Calculated properties

At the PBEsol on rescaled r²SCAN geometries level, a substrate-free layer, 3.1 nm thick, parallel to the (100) plane of CoSi2 (Fm-3m) (atomic layers: 23, termination: Si on both faces) (remark: not checked against measurements) shows an energy ΔE above the bulk crystal at T = 0 K with diamond-phase Si as the reservoir for atoms in excess of stoichiometry of 0.089 eV atom⁻¹ and an excess energy per unit nominal surface area at 0 K with diamond-structure silicon as the reference for surplus atoms of 1.78 J/m².
According to PBE0-D3(BJ)/SMD//B3LYP-D4 with no outer waters and a literature proton hydration energy, the aqueous equilibrium [Ru(C2H7O7P2)(H2O)5]²⁺ ⇌ [Ru(C2H6O7P2)(H2O)4]⁺ + H2O + H⁺ (ligand, in any protonation state: 1-hydroxyethane-1,1-diphosphonate) (remark: the same calculation in ωB97M-V/SMD missed its lab check; the method's mean absolute error on like measurements is 4.1 log units) has a pK_a at 25 °C of -6.0.
At the scalar-relativistic CCSD(T) level, an isolated pair of neutral Rh and W atoms (lowest electronic state found, head-on collision, by centre-of-mass energy) (remark: not checked against measurements; lacks spin-orbit coupling, which matters here) shows a r_min at 1 eV of 1.678 Å, a r_min at 3 eV of 1.637 Å, a r_min at 10 eV of 1.531 Å, a r_min at 30 eV of 1.374 Å and a r_min at 100 eV of 1.158 Å.
At the BEEF-vdW on rescaled rev-vdW-DF2 geometries level, a single Sb-for-Si substitution 0.6 Å beneath the terminating Ni layer of δ-Ni2Si(100) (unit cell with b < a < c, Sb leaves the site during geometry optimization) (remark: the same calculation in rev-vdW-DF2 missed its lab check on pure metals) shows a seg. energy (ref. like site at depth 3.5 Å, negative favors this site) of -1.88 eV.
At the r²SCAN molecular dynamics level, a knocked-on arsenic atom in GaAs (F-43m) (PKA bonded to 4 Ga, 144-atom supercell, 0 K, recoil along [-0.08 -1 -0.75], 33° from the direction to a bonded neighbor, impact parameter 0.6 Å relative to the As atom 4.0 Å ahead) (remark: not checked against measurements) shows a minimum recoil energy to leave any persistent lattice defect of 23.7 eV and a displacement threshold energy E_d for creating a Frenkel pair of any atom of 23.7 eV.
According to harmonic transition-state theory on r²SCAN+rVV10//rev-vdW-DF2, the reaction Ru(PhEt)* + O* → Ru(cyclo[C(CHCH3)CHCHCHCHCH])* + OH* on Ru(10-11) (PhEt: ethylbenzene) (remark: the same calculation in rev-vdW-DF2 missed its lab check on barriers; the barrier may be too low, as DFT didn't follow the whole path) has a log10 of the forward rate constant in site⁻¹ s⁻¹ at 200 °C and unit coverages of 0.4, a log10 of the forward rate constant in site⁻¹ s⁻¹ at 300 °C and unit coverages of 2.6, a log10 of the forward rate constant in site⁻¹ s⁻¹ at 400 °C and unit coverages of 4.2 and a log10 k_b (s⁻¹ per site, unit coverages) at 300 °C of -1.1.
According to RPBE//rev-vdW-DF2, the reaction Mo(N(CH3)2)4(g) + 2 BH3(g) → Mo(s) + 2 BH2N(CH3)2(g) + 2 CH2NH(g) + 2 CH4(g) (remark: this method missed its lab check, putting depositions too far uphill) has an E_elec(products) − E_elec(reactants) of -4.59 eV, a Gibbs free energy change at 200 °C for gaseous reactants and products each at 1 bar of -6.67 eV, a Gibbs free energy change at 300 °C for gaseous reactants and products each at 1 bar of -7.10 eV and a Gibbs free energy change at 400 °C for gaseous reactants and products each at 1 bar of -7.52 eV.
At the DFT (r2SCAN) level, Sc_{i} in Si-I (M_tot = 0 μ_B at q = +3, M_tot = 1 μ_B at q = +2) (remark: one charge would lose its carrier to a band; such barriers missed their lab check, and real ones can be far lower) shows a Marcus barrier height for hole trapping at the defect with charge +2 of 0.11 eV.
According to LC-ωPBE-D3(BJ)/SMD//B3LYP-D4, the aqueous-phase reaction of HF2⁻ with Si(OSiH3)3-Cl (a cluster representing SiO2 with residual chlorine) that breaks the Si–Cl bond (3 extra explicit H2O, [etchant] = 1 M, associative pathway) (remark: this method missed its lab check) has a ΔG(separated reactants → reactant complex) at 25 °C of 40.8 kJ/mol, a ΔG‡(TS1) vs. separated reactants (Si–F formation, 25 °C) of 49.7 kJ/mol, a free energy ΔG of the reaction intermediate referenced to infinitely separated reactants (adduct, 25 °C) of 19.9 kJ/mol, a ΔG_TS2 relative to the free reactants (Si-Cl breaking, T = 25 °C) of 31.4 kJ/mol and a free energy of the product complex with respect to the isolated reactants at 25 °C of -32.5 kJ/mol.
According to LC-ωPBE-D3(BJ)/SMD//B3LYP-D4, aqueous-phase scission of the tin–oxygen bond in Sn(OH)3-OSn(OH)3 (a molecular model for SnO2) by the OH⁻ ion (no further explicit waters, etchant at 1 mol/L, hydrolysis) (remark: this method missed its lab check; the change with temperature is unreliable; the metal has fewer neighbors than in many solids, so may react far more easily than its film; the metal may hold too few waters; with so few waters the separated reactants lie too high, so the etchant seems too reactive; ωB97M-V's barriers on metals are below measured ones; forms with a further bridge, which can be much lower, were left out) has a base-10 logarithm of the per-bond Eyring rate in s⁻¹ at 80 °C and an etchant concentration of 1 mol L⁻¹ of -2.3.
At the r²SCAN with HSE06 band edges level, As_{O} in alpha-Ga2O3 (R-3c) (remark: a further charge may be stable; this method missed its lab check) shows a maximum stable charge state, q_max of 5 e and a lowest stable charge state of -1 e.
At the DFT (PBEsol) level, polar orthorhombic (Pca21) HfO2 with Mg on 6.25% of the cation sites and compensating vacancies on 3.12% of the O sites (one Hf30Mg2O62 quasi-random supercell as a single-domain (001) film, equibiaxial strain of 0%, Voigt axes set with 1 on the long axis and 3 on the polarization vector counted from the fluorite structure) (remark: not checked against measurements) shows a C44 of 75 GPa, a C55 of 78 GPa and a C66 of 105 GPa.
According to PBE0-D3(BJ), the gas-phase reaction InMe2Cl + H2O → InMe2(OH) + HCl (remark: not checked against measurements) has a ΔH_298K for the reaction of 98.2 kJ/mol and an entropy of reaction at 298 K and 1 bar of 1 J/(mol K).
According to DFT (r2SCAN), (111) cleavage through a layer of substitutional Rh on Al sites in Al (Fm-3m) (Rh areal density 3.63 nm⁻², i.e. 1 per 4 in-plane primitive cells, uncharged cell, interlayer spacing 2.30 Å at the cut) has a tensile stress across the cleavage plane when rigidly opened by 0.25 Å of 12.7 GPa, a tensile stress across the cleavage plane when rigidly opened by 0.45 Å of 15.6 GPa, a tensile stress across the cleavage plane when rigidly opened by 0.49 Å of 15.6 GPa, a tensile stress across the cleavage plane when rigidly opened by 0.65 Å of 14.8 GPa, a tensile stress across the cleavage plane when rigidly opened by 0.9 Å of 11.6 GPa and a tensile stress across the cleavage plane when rigidly opened by 1.4 Å of 6.43 GPa.
At the ωB97M-V//ωB97X-D3(BJ) level, gaseous FeI(CO)3 (name: tricarbonyliodoiron) (remark: a ground state's spin is unsure) shows a ΔE for cation relaxation from the neutral equilibrium structure of -0.72 eV.
At the PBEsol on r²SCAN geometries level, Ru migration by the vacancy mechanism in Cu (Fm-3m) (on Cu's site, paired with a vacancy of Cu) (remark: the same calculation in r2SCAN missed its lab check on differences between solutes) shows a diffusion activation energy at the equilibrium vacancy concentration of 2.54 eV and an extrinsic diffusion activation energy (fixed vacancy concentration) of 1.28 eV.
At the transition-state theory on HSE06-D3(BJ)//r²SCAN+rVV10 level, the reaction N-H* + HfCl4 → N-HfCl3* + HCl on β-Si3N4(0001) with 6.0 OH and 6.0 NH per nm² (1.50 nm² cell, gas at 10 Pa) (remark: r2SCAN+rVV10 missed its lab check on sticking probabilities; a higher saddle may lie on the way; a lower path may exist; includes a surface proton's move; other bonds change too; the slab has a lower form; with estimated vibrations) shows a log10 of the site-normalized net reaction rate in s⁻¹ at 150 °C, with competing channels neglected of -18.4, a log10 of the site-normalized net reaction rate in s⁻¹ at 250 °C, with competing channels neglected of -12.5, a log10 of the site-normalized net reaction rate in s⁻¹ at 350 °C, with competing channels neglected of -9.3 and a log10 of the site-normalized net reaction rate in s⁻¹ at 450 °C, with competing channels neglected of -8.1.
According to r²SCAN+rVV10, wurtzite AlN with Zn on 16.7% of the cation sites and Ti on 16.7% of the cation sites ((0001) film at 0% biaxial strain, one quasi-random Al32Zn8Ti8N48 cell) has an average Born effective charge of N perpendicular to the c axis of -2.67 e and a mean Z*_33 of N (3 ∥ c) of -2.85 e.
According to PBEsol on rescaled r²SCAN geometries, a substrate-free layer, 0.5 nm thick, parallel to the (100) plane of Ta (Im-3m) (number of atomic layers N = 3) (remark: not checked against measurements) has a per-atom excess energy E_exc vs. bulk (0 K) of 1.226 eV atom⁻¹ and an excess energy per unit nominal surface area at 0 K of 2.73 J/m².
At the r²SCAN+rVV10//rev-vdW-DF2 level, Mo(NH)Cl2 adsorbed on Mo/N-terminated β-Mo2N(001) (remark: the same calculation in rev-vdW-DF2 missed its lab check) shows a reaction energy to form it from solid molybdenum and gaseous HCl, NH3 and H2 of -3.61 eV.
At the transition-state theory on HSE06-D3(BJ)//r²SCAN+rVV10 level, the reaction O-[C3H9Si]* + Mo(NMe2)4 → O-Mo(NMe2)3* + [C3H9Si]NMe2 (Mo(NMe2)4 = tetrakis(dimethylamido)molybdenum) at a full inhibitor layer of (dimethylamino)trimethylsilane (bound by SiMe3(NMe2) + H* → SiC3H9* + C2H7N; 2.8 per nm²) on amorphous SiO2 with 4.1 OH/nm² (10 Pa gas pressure, 1.45 nm² cell) (remark: not checked against measurements; one patch of a glass that a learned potential made; the slab has a lower form; with estimated vibrations) shows a log k (base 10, k in s⁻¹) for the surface reaction from the adsorbed state at 250 °C of -21.2.
At the ωB97M-V/C-PCM//B3LYP-D4 with no outer waters level, the ligand-exchange equilibrium [Ta(O2)2(OH)2(H2O)]⁻ + H2O2 ⇌ [Ta(O2)3(H2O)2]⁻ + H2O in water (ligand, in any protonation state: peroxide) (remark: not checked against measurements, and ωB97M-V/SMD's mean absolute error on binding constants is 8.1 log units) shows a log10(K_eq) at T = 25 °C of -3.3.
At the r²SCAN+rVV10 level, monoclinic ZrO2, space group P21/c, doped with manganese (9.38% of cation sites) and containing 4.69% compensating oxygen vacancies (relaxed lattice parameters and positions (zero stress), one Zr29Mn3O61 SQS, no configurational averaging) shows a lattice parameter β of the monoclinic cell of 99.3 deg, a volume per cation of 35.05 Å3 and a total spin magnetic moment per cell, from a ferromagnetic starting configuration of 15 μ_B.
According to PBEsol on rescaled r²SCAN geometries, a free-standing 1.73 nm thick (111) film of NiAl (Pm-3m) (21 atomic layers, both faces Al-terminated) has a DOS at E_F of 0.482 states/(eV atom).
At the scalar-relativistic r²SCAN level, the aluminum–cadmium neutral-atom pair in isolation (lowest-energy state found, classical scattering from the repulsive branch, Cd incident on Al at rest, as a function of laboratory energy) (remark: not checked against measurements) shows a nuclear stopping cross-section ε_n at an incident energy of 517 eV of 601 eV Å², a nuclear stopping cross-section ε_n at an incident energy of 1550 eV of 1110 eV Å², a nuclear stopping cross-section ε_n at an incident energy of 5166 eV of 1830 eV Å² and a nuclear stopping cross-section ε_n at an incident energy of 15499 eV of 2630 eV Å².
At the PBE0-D3(BJ)/SMD//B3LYP-D4 with no outer waters level, the aqueous complexation reaction [Ga(H2O)6]³⁺ + C2H2N3⁻ = [Ga(C2H3N3)(OH)(H2O)4]²⁺ + H2O (ligand, in any protonation state: 1,2,4-triazole) (remark: the same calculation in ωB97M-V/SMD missed its lab check; the method's mean absolute error on like measurements is 8.8 log units) shows a log K for binding at 25 °C of 20.6.
At the DFT (PBEsol) level, C_{N} in wurtzite AlN (P63mc) (zero net charge, N↑ − N↓ = 1) (remark: from a small supercell, whose images affect the defect strongly; rough, as a distortion around the defect is nearly unstable; the force constants are rough; sensitive to a small gap between the defect's levels) shows an on-site force constant of C along the softest direction of 13.4 eV/Å², an on-site force constant of C along the intermediate principal axis of 18.1 eV/Å² and a largest eigenvalue of the on-site force-constant matrix of C of 22.6 eV/Å².
According to CCSD(T)//ωB97X-D3(BJ), the gas-phase dissociative electron attachment e⁻ + ZnEtBr → ZnEt + Br⁻ (remark: not checked against measurements) has a thermochemical threshold at 0 K of 0.87 eV.
At the LC-ωPBE-D3(BJ)/SMD//B3LYP-D4 level, the reaction of the SiO2 model cluster Si(OSiH3)(OH)2-OSiH3 with OH⁻ and N(CH3)4⁺ in water that breaks the Si–O bond (3 additional explicit water molecules, 1 M preassociated etchant, associative pathway) (remark: this method missed its lab check) shows an overall free-energy barrier ΔG‡ (25 °C, largest climb from the reactants or any earlier minimum) of 62.4 kJ/mol and a common logarithm of the transition-state theory (TST) rate per bond per second with 1 molar pre-associated etchant at 25 °C of 1.9.
At the r²SCAN-D4//ωB97X-D3(BJ) level, the gas-phase dissociation WO2Me2 → WO2Me + CH3 (remark: not checked against measurements) shows a D_0 of 3.41 eV.
According to ωB97M-V/SMD//B3LYP-D4 with no outer waters, aqueous [Cu(SO4)2(H2O)4]²⁻ (octahedral, doublet, ligand bound by 2 sulfuryl O; ligand, in any protonation state: sulfate) has an IAO net charge q(Cu) of 1.42 e, an average SO4 ligand charge (IAO) of -1.68 e, an average IAO charge per water ligand of -0.01 e, a highest IAO charge on any H atom of 0.425 e and a spin population on Cu of 0.78.
According to r²SCAN-D4//ωB97X-D3(BJ), the gas-phase dissociative ionization e⁻ + InMe(OEt) → InMe + OEt⁺ (rearranged) + 2 e⁻ (remark: not checked against measurements) has a thermochemical threshold at 0 K of 8.32 eV.